ωB97X-D3(BJ) run on gaseous SbO2Br⁺, doublet, cation of: bromodioxoantimony finished: Hirshfeld charge on the Sb atom = 1.02 e, least positive Hirshfeld charge on one O atom = -0.24 e, most positive Hirshfeld charge on one O atom = -0.03 e, Hirshfeld charge on the Br atom = 0.25 e, Hirshfeld spin population on the Sb atom = 0.03, lowest Hirshfeld spin population on one O atom = -0.01
scalar-relativistic PBE0 run on an isolated pair of neutral S and Se atoms, lowest electronic state found, relative to the separate atoms (remark: not checked against measurements) finished: interaction energy (1.8 Å apart) = -3.074 eV, interaction energy (2 Å apart) = -4.076 eV
transition-state theory on optB88-vdW//r²SCAN+rVV10 run on bare (110) face of tungsten, reaction C4H10O3P* + H2O → BuPO3H2 + OH* at a full inhibitor layer of butylphosphonic acid (bound by BuPO3H2 → PC4H10O3* + ½ H2; 5.4 per nm²), in-plane cell area 1.48 nm², pressure of the gas 10 Pa (remark: r2SCAN+rVV10 missed its lab check on layers' densities and losses) finished: Arrhenius activation energy of the reaction from the adsorbed state (250 °C) = 1.06 eV, log10 of the rate constant of the reaction from the adsorbed state in s⁻¹ (250 °C) = 3.0, log10 of the reaction probability per collision (250 °C) = -13.7
ωB97M-V//ωB97X-D3(BJ) run on gaseous Fe(C4H6)(CO), name: (butadiene)(carbonyl)iron (remark: not checked against measurements; spin-contaminated) finished: vertical ionization energy = 7.00 eV, adiabatic ionization energy = 6.39 eV, vertical electron affinity = 0.29 eV, anion vertical detachment energy = 1.52 eV
r²SCAN run on interfacial Zr in the Mo(110)/SiO2(0001) coincidence interface (crystalline SiO2, α-quartz structure, O-terminated), energetically preferred site, 1.19 nm² of interface per solute atom, 17:6 surface cells matched at 4.7°, mismatch strain of -0.9% and -4.3% taken up by SiO2 (remark: an idealized interface, with no sites tried inside the SiO2; the partner has distorted) finished: shortest Zr-O distance from the solute = 2.19 Å, shortest Zr-Mo distance from the solute = 2.78 Å, shortest Zr-Si distance from the solute = 2.87 Å, Bader charge of the Zr solute = 1.66 e, Voronoi volume of the Zr solute = 15.4 Å³
G0W0 from r²SCAN + r²SCAN relaxation energies run on Y3Al5O12 garnet, carbon substituting for oxygen (CO) (remark: an unsure finite-size correction; a charge may not be stable; the host's gap may be too narrow; not converged with the cell's size; not checked against measurements) finished: transition level above valence band (+4/+3) = 3.13 eV, transition level above valence band (+3/+2) = 2.99 eV
rev-vdW-DF2//r²SCAN+rVV10 run on a-SiO2 with a surface OH coverage of 4.1 per nm², Si2Cl6 adsorbed, 1.45 nm² supercell (remark: not checked against measurements; one patch of a glass that a learned potential made; the slab has a lower form) finished: molecular adsorption energy (negative if bound) = -0.70 eV
ωB97M-V//r²SCAN+rVV10 run on Pt(MeCp)Me3 adsorbed on fluorinated monoclinic HfO2(-111), with 18.3 F per nm², coverage 0.76 per nm², intact (remark: not checked against measurements; the surface is metastable, as it has a lower form; a bond of the surface opens) finished: adsorption energy (negative if bound) = -0.79 eV
optB88-vdW//rev-vdW-DF2 run on Mo(N(CH3)2)4 adsorbed on Mo(110) precovered with 14.3 Si per nm², 1.75 nm² cell (remark: the same calculation in rev-vdW-DF2 missed its lab check on clean surfaces; includes a transfer of charge that depends on the cell, and is probably overstated; an adsorbed state may be short-lived; it binds differently on the clean surface) finished: change in adsorption energy from the clean surface (positive if weaker) = 2.48 eV
r²SCAN run on amorphous InGaZnO4 (a-InGaZnO4), O atom (bonded to 1 In, 1 Ga and 2 Zn; 3.09 Å from the defect) at an O vacancy (charge 0; the missing O was bonded to 2 Ga and 1 Zn; nearest metals Ga at 1.1 Å, Zn at 2.1 Å, Ga at 2.8 Å, Ga at 3.0 Å and Ga at 3.2 Å) (remark: not checked against measurements; a learned potential made the glass; with the core hole its sign may differ) finished: initial-state O 1s binding-energy shift (relative to its element's mean in the defect-free film) = 0.10 eV, initial-state O 1s binding-energy shift (relative to the same atom without the defect) = -0.12 eV
r²SCAN run on monoclinic (P21/c) HfO2 with V on 12.5% of the cation sites and N on 6.25% of the anion sites, stress-free, one quasi-random Hf28V4O60N4 cell (remark: not checked against measurements) finished: shortest edge of the pseudocubic cell = 5.098 Å, middle edge of the pseudocubic cell = 5.129 Å, longest edge of the pseudocubic cell = 5.312 Å
r²SCAN + Landauer transport run on Mn substituting for Ni at the Σ5 (310)[001] symmetric tilt grain boundary in CsCl-type NiAl, 1.29 solute atoms per nm² (remark: this method missed its lab check on pure metals' clean boundaries; what a magnetic solute adds depends strongly on the functional; may not be converged) finished: specific resistance added to the clean boundary's = 0.182 fΩ m², specific resistance = 0.757 fΩ m², mean electron reflection probability = 43.1 %, Landauer conductance per area = 0.5693 ×10¹⁵ S/m²
r²SCAN+rVV10 run on OH-terminated β-Ga2O3(010) (5.8 terminal and 5.8 bridging groups per nm²) after exchange of 8.7 OH groups per nm² for chlorine, 1.37 nm² surface cell (remark: a rebuilt layer, which a real surface needn't reach; from a provisional projection) finished: mean Cl-Ga ICOHP (added Cl bonded to 1 Ga) = -7.19 eV, mean Cl-Ga bond order ICOBI (added Cl bonded to 1 Ga) = 0.91
LAK + Boltzmann transport with a constant mean free path run on dhcp La (space group P63/mmc), r2SCAN structure (remark: not checked against measurements; the structure isn't fully relaxed; the lattice has imaginary phonons at 295 K in one or more functionals) finished: transverse orbital magnetoresistance Δρ/ρ (averaged over three axes, with field times mean free path at 100 T nm) = 3.9 %, transverse orbital magnetoresistance Δρ/ρ (averaged over three axes, with field times mean free path at 1000 T nm) = 59 %, longitudinal orbital magnetoresistance Δρ/ρ (averaged over three axes, with field times mean free path at 100 T nm) = 2.2 %, longitudinal orbital magnetoresistance Δρ/ρ (averaged over three axes, with field times mean free path at 1000 T nm) = 30 %
RPBE//rev-vdW-DF2 run on CHCHCCCHC* → CHCHC* + CCHC* on Ir(211) (remark: not checked against measurements) finished: reaction energy (each species adsorbed separately) = -0.32 eV
HSE06 (partly with r²SCAN force constants) + T-matrix and Boltzmann transport run on rutile SnO2, carbon substituting for oxygen (CO), q = +4, C relaxed off-site to a vacancy–interstitial-like geometry, no electron–phonon scattering, defect density 1e20 cm⁻³ (remark: the same calculation in r2SCAN missed its lab check on dopants that give free carriers; rough, as a distortion around the defect is nearly unstable) finished: mean phonon-defect scattering rate from the mass change alone (1.5 THz) = 0.00076 ns⁻¹, mean phonon-defect scattering rate from the mass change alone (2 THz) = 0.0022 ns⁻¹, mean phonon-defect scattering rate from the mass change alone (3 THz) = 0.0089 ns⁻¹, mean phonon-defect scattering rate from the mass change alone (4 THz) = 0.034 ns⁻¹, mean phonon-defect scattering rate from the mass change alone (6 THz) = 0.61 ns⁻¹, mean phonon-defect scattering rate from the mass change alone (8 THz) = 9.9 ns⁻¹